Q: What does HSE06 give for monoclinic Tl₂V₃Br₈ in C2/m?
A: The maximum magnitude of the atomic-sphere moment μ(V) is 2.58 μB.

Task: estimate the r2SCAN result for trigonal NiTi₃S₆ in P-31c.
Answer: net magnetization 0.03 Bohr magnetons per atom